DFT results

Compound & Space group & System & Theory & Remark & Result & lab value \\
\hline
ZrGeO$_3$ & R$\bar{3}$ & - & HSE06 hybrid DFT & - & calculated smallest direct band-gap energy E$_g$,dir 3.66 eV & - \\
AgHg$_2$BSe$_4$ & I$\bar{4}$ & - & r2SCAN+rVV10 & - & net spin moment 0.00 μ_B/atom & - \\
Sc7Al24SbN32 & Cmm2 & - & r2SCANh & - & ΔH$_f$ -1.48 eV atom⁻¹ & - \\
Hf3Zr2Si4 & P21/c & - & r2SCAN meta-GGA & - & volume per atom 18.0 Å^3/atom & - \\
rhombohedral LaOF & R-3m & - & r2SCAN meta-GGA & - & hole polaron level above the VBM 2.20 eV; self-trapping energy for holes 0.63 eV; O-site self-trapped hole (STH) level above the valence band edge 2.20 eV & - \\
AgZn$_3$InS$_5$ & C222$_1$ & neutral V$_{Zn}$ center & r2SCAN meta-GGA & - & change in net spin moment caused by a single vacancy 0.00 μ_B & - \\
La3Cu28SiO48 & P1 & - & r2SCAN+U & - & net spin moment 0.01 μ_B/atom & - \\
CdBiSb & P1 & (10$\bar{1}$)-oriented surface & RPBE & - & specific surface energy 0.14 J/m2 & - \\
Ta$_2$NbSe$_2$S$_4$ & Cm & - & r2SCAN+D4 & - & energy per unit area required to peel a layer from the bulk 17.4 meV Å⁻²; non-dispersion part of the exfoliation energy 4.64 meV Å⁻² & - \\
spinel CdRh$_2$O$_4$ & - & - & r2SCAN, with the LDA for the positron & - & bulk positron lifetime 147.1 ps & - \\
Y2TiN & Immm & - & r2SCAN meta-GGA & - & γ (most stable face and termination, N-rich limit) 0.87 J/m2; N-rich-limit work function ϕ of the energetically favoured termination of the easiest-to-form face 3.00 eV & - \\
Ta$_5$Ge & Cmmm & - & r2SCAN meta-GGA & - & density 15.48 g/cc; E$_{compound}$ − E$_{competing}$ phases 104 meV per atom; E$_{coh}$ 7.40 eV atom⁻¹; density of states at the Fermi level 0.58 per eV per atom & - \\
lithium metasilicate (Li$_2$SiO$_3$) & Cmc2$_1$ & (100)-oriented surface & r2SCAN meta-GGA & - & electron affinity at the semilocal level 0.15 eV; semilocal IP 6.21 eV & - \\
Sc$_2$MoO$_6$ & P4$_2$/mnm & temperature: 300, carriers: electrons, doping: 19 & r2SCAN meta-GGA & - & n-type power factor anisotropy at room temperature (AMSET, best-axis peak over worst-axis value at the same doping) 1.9; zT_max (n-type, 300 K, assumed κ$_{lat}$) 0.40; conduction-band deformation potential 1.1 eV; high-frequency dielectric constant ε$_∞$ used in the AMSET calculation 5.7; DC dielectric constant specified in the AMSET settings 52.1 & - \\
La$_3$Mg$_3$Ru$_2$ & C2/m & (100)-oriented surface & r2SCAN meta-GGA & on the Mg side of (100), with the saddle 0.57 eV below the gas & kinetic barrier to dissociative adsorption of H$_2$O gas with the r2SCAN meta-GGA 0.00 eV & - \\
Na4OI2 & I4/mmm & - & r2SCAN meta-GGA & - & net spin moment 0.00 μ_B/atom & - \\
MgHgTe$_2$ & R3m & Cs$_{Mg}$ center & r2SCAN+rVV10, against HSE06's band edges & - & acceptor ionisation energy (E$_A$ − E$_V$) 0.54 eV; distance of the deepest charge transition level from the closer band edge 0.49 eV; photon energy ħω_max at the maximum of the defect emission band 0.16 eV; classical carrier capture barrier ΔE$_b$ 0.02 eV & - \\
chalcopyrite cadmium germanium arsenide & I$\bar{4}$2d & (110)-oriented surface & r2SCAN meta-GGA & - & specific surface energy 0.57 J/m2 & - \\
olivine-type Mg$_2$SnSe$_4$ & - & (121)-oriented surface & r2SCAN meta-GGA & - & specific surface energy 0.40 J/m2 & - \\
ErSb$_{24}$As$_7$S$_{48}$ & Cm & - & r2SCAN+rVV10 & - & volume per atom 24.1 Å^3/atom & - \\
Gd$_3$CdAlS$_7$ & P6$_3$ & - & r2SCAN meta-GGA & - & volume per atom 21.7 Å^3/atom & - \\
Cu$_2$ZrSn & P6$_3$/mmc & B$_{i}$ center & BEEF-vdW & - & B binding energy (one added atom) -1.67 eV; volume occupied by a single inserted B atom 8.2 Å^3; M$_{tot}$(host cell + one B atom) − M$_{tot}$(host cell) 0.00 μ_B & - \\
K2NiF4-type C2S & - & - & an estimate of Ce³⁺'s light (r2SCAN+U ΔSCF and a learned potential's force constants) & - & estimated Ce³⁺ Stokes shift 0.56 eV; estimated bandwidth of each component of the Ce³⁺ emission doublet at room temperature 306 meV & - \\
MgCd$_4$S$_5$ & I$\bar{4}$m2 & - & r2SCAN+rVV10 & - & incompressibility 63 GPa & - \\
CeHfO4 & C2/c & - & r2SCAN meta-GGA & - & shear modulus G 70 GPa; modulus of elasticity 181 GPa & - \\
Th$_5$C$_4$ & R$\bar{3}$m & (0001)-oriented surface & r2SCAN meta-GGA & - & workfunction 3.60 eV & - \\
Na2CuF4 & P21/c & start: r²SCAN & spin-polarised G₀W₀@r2SCAN (with r2SCAN+U's spin-orbit coupling added) & - & G0W0 quasiparticle band gap including spin-orbit coupling (r2SCAN starting point) 5.94 eV; CBM spin splitting (G0W0+SOC, r²SCAN starting point) 1.50 eV; spin-orbit-corrected offset of the lowest empty d level above E$_C$ in single-shot GW starting from r2SCAN 0.00 eV & - \\
zincite (zinc(II) oxide) & - & - & r2SCAN+U & - & ΔH$_f$ -1.71 eV atom⁻¹ & formation enthalpy = -348.28 kJ/mol (zincite, 298 K) \\
Ba$_4$(CN$_2$)N$_2$ & Pnma & H$_{i}$ center & r2SCAN meta-GGA & may include the filling of a band & H binding energy (one added atom) 0.13 eV & - \\
1T-Li$_2$MnO$_2$ & - & metal: Li & r2SCAN+U & - & lower limit of the electrochemical stability window vs. Li 1.08 V; Li capacity of the first reduction step 266 mAh/g; oxidative stability limit versus lithium 1.33 V; first-step Li extraction capacity 266 mAh/g & - \\
Ba$_2$Ag(PO$_4$)$_2$ & C2/m & - & r2SCAN+rVV10 & - & elongation of the equilibrium crystal habit 1.18; flatness of the equilibrium crystal shape 1.208; area fraction of the dominant facet family in the Wulff shape 36 %; average surface energy of the equilibrium crystal shape 0.59 J/m2; formation energy at a particle size of 5 nm -2.537 eV atom⁻¹; particle sphericity from the Wulff construction 0.87 & - \\
V$_{36}$Rh$_{17}$PdC$_{18}$ & P$\bar{6}$m2 & - & r2SCAN meta-GGA & - & density 7.92 g/cc; E$_{compound}$ − E$_{competing}$ phases 16 meV per atom; E$_{coh}$ 6.12 eV atom⁻¹; density of states at the Fermi level 0.78 per eV per atom & - \\